First-principles data

At the r²SCAN level, one H substituting for O in amorphous In-Ga-Zn oxide (In:Ga:Zn = 3:1:2) (charge -1, H coordinated by Zn at 1.62 Å and In at 2.07 Å, nearest-neighbour O of H at 2.64 Å) (remark: a learned potential made the glass; this method's wavenumbers just missed their lab check) shows a largest harmonic wavenumber of the hydrogen vibrations of 1484 cm⁻¹ and a Bader charge of the hydrogen atom of -0.45 e.

According to r²SCAN, one H substituting for O in amorphous Ga$_{2}$O$_{3}$ (q = +1, H–Ga = 1.65 and 2.10 Å, nearest O at 2.48 Å from H) (remark: a learned potential made the glass; this method's wavenumbers just missed their lab check) has a largest harmonic wavenumber of the hydrogen vibrations of 1506 cm⁻¹ and a Bader charge of the hydrogen atom of -0.48 e.

At the r²SCAN level, an O vacancy holding one H in amorphous In-Ga-Zn oxide (In:Ga:Zn = 5:1:6) (charge +1, with H bonded to Ga at 1.65 Å, In at 1.89 Å, and 2.75 Å from the nearest O) (remark: a learned potential made the glass; this method's wavenumbers just missed their lab check) shows a largest harmonic wavenumber of the hydrogen vibrations of 1667 cm⁻¹ and a Bader charge of the hydrogen atom of -0.43 e.

According to r²SCAN, interstitial H in amorphous In-Ga oxide (In:Ga = 1:2) (charge -1, with H bonded to In at 1.72 Å, In at 2.25 Å, and 2.40 Å from the nearest O) (remark: a learned potential made the glass; this method's wavenumbers just missed their lab check) has a largest harmonic wavenumber of the hydrogen vibrations of 1810 cm⁻¹ and a Bader charge of the hydrogen atom of -0.34 e.

According to r²SCAN, hydrogen interstitial (H_i) in amorphous In$_{2}$O$_{3}$ (q = -1, H–In = 1.93 and 2.03 Å, nearest O at 2.53 Å from H) (remark: a learned potential made the glass; this method's wavenumbers just missed their lab check) has a largest harmonic wavenumber of the hydrogen vibrations of 1225 cm⁻¹ and a Bader charge of the hydrogen atom of -0.46 e.

According to r²SCAN, one hydrogen atom at an oxygen vacancy site in a-InGaZnO$_{4}$ (cooling rate of 3 K/ps) (charge +1, H coordinated by Zn at 1.69 Å and In at 2.00 Å, nearest-neighbour O of H at 2.72 Å) (remark: a learned potential made the glass; this method's wavenumbers just missed their lab check) has a largest harmonic wavenumber of the hydrogen vibrations of 1368 cm⁻¹ and a Bader charge of the hydrogen atom of -0.44 e.

According to r²SCAN, one H substituting for O in amorphous In-Ga-Zn oxide (In:Ga:Zn = 1:2:1) (q = -1, H–Ga = 1.60 and 2.05 Å, nearest O at 2.67 Å from H) (remark: a learned potential made the glass; this method's wavenumbers just missed their lab check) has a largest harmonic wavenumber of the hydrogen vibrations of 1743 cm⁻¹ and a Bader charge of the hydrogen atom of -0.47 e.

At the r²SCAN level, an O vacancy with one H inside, in amorphous InZnO (cation ratio In:Zn = 1:1) (q = +1, H–Zn = 1.60 and 1.71 Å, nearest O at 2.83 Å from H) (remark: a learned potential made the glass; this method's wavenumbers just missed their lab check) shows a largest harmonic wavenumber of the hydrogen vibrations of 1648 cm⁻¹ and a Bader charge of the hydrogen atom of -0.40 e.

At the r²SCAN level, H_i in a-In-Ga-O (In:Ga = 2:1) (charge -1, H coordinated by Ga at 1.57 Å and In at 2.07 Å, nearest-neighbour O of H at 2.52 Å) (remark: a learned potential made the glass; this method's wavenumbers just missed their lab check) shows a largest harmonic wavenumber of the hydrogen vibrations of 1956 cm⁻¹ and a Bader charge of the hydrogen atom of -0.48 e.

According to r²SCAN, an O vacancy holding one H in amorphous In-Ga oxide (In:Ga = 3:1) (charge -1, with H bonded to In at 1.72 Å, and 2.52 Å from the nearest O) (remark: a learned potential made the glass; this method's wavenumbers just missed their lab check) has a largest harmonic wavenumber of the hydrogen vibrations of 1760 cm⁻¹ and a Bader charge of the hydrogen atom of -0.39 e.

According to r²SCAN, H_i in a-Ga-Zn-O (Ga:Zn = 1:1) (q = -1, H–Zn = 1.58 and 1.80 Å, nearest O at 2.59 Å from H) (remark: a learned potential made the glass; this method's wavenumbers just missed their lab check) has a largest harmonic wavenumber of the hydrogen vibrations of 1743 cm⁻¹ and a Bader charge of the hydrogen atom of -0.42 e.

According to r²SCAN, interstitial H in amorphous In-Ga-Zn oxide (In:Ga:Zn = 4:1:1) (charge -1, with H bonded to In at 1.77 Å, Zn at 1.96 Å, and 2.38 Å from the nearest O) (remark: a learned potential made the glass; this method's wavenumbers just missed their lab check) has a largest harmonic wavenumber of the hydrogen vibrations of 1645 cm⁻¹ and a Bader charge of the hydrogen atom of -0.40 e.

At the r²SCAN level, interstitial H in amorphous In-Ga-Zn oxide (In:Ga:Zn = 2:3:1) (charge -1, with H bonded to Ga at 1.62 Å, Ga at 1.94 Å, and 2.53 Å from the nearest O) (remark: a learned potential made the glass; this method's wavenumbers just missed their lab check) shows a largest harmonic wavenumber of the hydrogen vibrations of 1712 cm⁻¹ and a Bader charge of the hydrogen atom of -0.48 e.

At the r²SCAN level, one H substituting for O in amorphous In-Ga-Zn oxide (In:Ga:Zn = 2:1:1) (charge +1, with H bonded to Zn at 1.84 Å, Ga at 1.86 Å, In at 1.97 Å, and 2.46 Å from the nearest O) (remark: a learned potential made the glass; this method's wavenumbers just missed their lab check) shows a largest harmonic wavenumber of the hydrogen vibrations of 1257 cm⁻¹ and a Bader charge of the hydrogen atom of -0.48 e.

According to r²SCAN, hydrogen interstitial defect in amorphous In-Ga-Zn oxide of metal composition In:Ga:Zn = 2:1:3 (charge -1, H coordinated by In at 1.75 Å and Zn at 1.83 Å, nearest-neighbour O of H at 2.39 Å) (remark: a learned potential made the glass; this method's wavenumbers just missed their lab check) has a largest harmonic wavenumber of the hydrogen vibrations of 1799 cm⁻¹ and a Bader charge of the hydrogen atom of -0.39 e.

According to r²SCAN, H_i in a-In-Zn-O (In:Zn = 1:2) (q = -1, H–Zn = 1.61 and 1.79 Å, nearest O at 2.53 Å from H) (remark: a learned potential made the glass; this method's wavenumbers just missed their lab check) has a largest harmonic wavenumber of the hydrogen vibrations of 1689 cm⁻¹ and a Bader charge of the hydrogen atom of -0.45 e.

At the r²SCAN level, an O vacancy holding one H in amorphous In-Zn oxide (In:Zn = 1:5) (charge -1, with H bonded to Zn at 1.71 Å, Zn at 1.76 Å, and 2.90 Å from the nearest O) (remark: a learned potential made the glass; this method's wavenumbers just missed their lab check) shows a largest harmonic wavenumber of the hydrogen vibrations of 1343 cm⁻¹ and a Bader charge of the hydrogen atom of -0.47 e.

According to r²SCAN, an O vacancy with one H inside, in amorphous GaZnO (cation ratio Ga:Zn = 5:1) (defect charge +1, Ga–H bond of 1.55 Å, H to nearest O 2.48 Å) (remark: a learned potential made the glass; this method's wavenumbers just missed their lab check) has a largest harmonic wavenumber of the hydrogen vibrations of 1961 cm⁻¹ and a Bader charge of the hydrogen atom of -0.37 e.

At the r²SCAN level, hydrogen interstitial defect in amorphous In-Ga-Zn oxide of metal composition In:Ga:Zn = 10:1:1 (q = -1, H–In = 1.81 and 2.02 Å, nearest O at 2.74 Å from H) (remark: a learned potential made the glass; this method's wavenumbers just missed their lab check) shows a largest harmonic wavenumber of the hydrogen vibrations of 1491 cm⁻¹ and a Bader charge of the hydrogen atom of -0.42 e.

At the r²SCAN level, an O vacancy holding one H in amorphous In-Ga-Zn oxide (In:Ga:Zn = 3:2:1) (charge +1, with H bonded to Ga at 1.60 Å, Zn at 1.62 Å, and 2.53 Å from the nearest O) (remark: a learned potential made the glass; this method's wavenumbers just missed their lab check) shows a largest harmonic wavenumber of the hydrogen vibrations of 1971 cm⁻¹ and a Bader charge of the hydrogen atom of -0.42 e.

According to r²SCAN, H_i in a-In-Ga-O (In:Ga = 1:1) (q = -1, H–In = 1.81 and 2.23 Å, nearest O at 2.47 Å from H) (remark: a learned potential made the glass; this method's wavenumbers just missed their lab check) has a largest harmonic wavenumber of the hydrogen vibrations of 1420 cm⁻¹ and a Bader charge of the hydrogen atom of -0.44 e.

At the r²SCAN level, an O vacancy with one H inside, in amorphous InZnO (cation ratio In:Zn = 2:1) (q = -1, H–In = 1.92 and 2.02 Å, nearest O at 2.67 Å from H) (remark: a learned potential made the glass; this method's wavenumbers just missed their lab check) shows a largest harmonic wavenumber of the hydrogen vibrations of 1244 cm⁻¹ and a Bader charge of the hydrogen atom of -0.47 e.

At the r²SCAN level, one H substituting for O in amorphous In-Ga-Zn oxide (In:Ga:Zn = 5:1:3) (q = +1, H–Zn = 1.63 and 1.73 Å, nearest O at 2.48 Å from H) (remark: a learned potential made the glass; this method's wavenumbers just missed their lab check) shows a largest harmonic wavenumber of the hydrogen vibrations of 1636 cm⁻¹ and a Bader charge of the hydrogen atom of -0.45 e.

According to r²SCAN, an O vacancy with one H inside, in amorphous GaZnO (cation ratio Ga:Zn = 1:2) (q = +1, H–Zn = 1.68 and 1.72 Å, nearest O at 2.94 Å from H) (remark: a learned potential made the glass; this method's wavenumbers just missed their lab check) has a largest harmonic wavenumber of the hydrogen vibrations of 1522 cm⁻¹ and a Bader charge of the hydrogen atom of -0.44 e.

At the r²SCAN level, one H substituting for O in amorphous In-Ga-Zn oxide (In:Ga:Zn = 1:4:1) (defect charge -1, Ga–H bond of 1.56 Å, H to nearest O 2.56 Å) (remark: a learned potential made the glass; this method's wavenumbers just missed their lab check) shows a largest harmonic wavenumber of the hydrogen vibrations of 1912 cm⁻¹ and a Bader charge of the hydrogen atom of -0.40 e.

At the r²SCAN level, an O vacancy holding one H in amorphous In-Zn oxide (In:Zn = 1:3) (charge -1, with H bonded to Zn at 1.59 Å, Zn at 1.68 Å, In at 2.40 Å, and 2.49 Å from the nearest O) (remark: a learned potential made the glass; this method's wavenumbers just missed their lab check) shows a largest harmonic wavenumber of the hydrogen vibrations of 1955 cm⁻¹ and a Bader charge of the hydrogen atom of -0.48 e.

According to r²SCAN, an O vacancy holding one H in amorphous In-Ga-Zn oxide (In:Ga:Zn = 3:1:1) (charge -1, with H bonded to Zn at 1.70 Å, In at 1.85 Å, and 2.36 Å from the nearest O) (remark: a learned potential made the glass; this method's wavenumbers just missed their lab check) has a largest harmonic wavenumber of the hydrogen vibrations of 1715 cm⁻¹ and a Bader charge of the hydrogen atom of -0.42 e.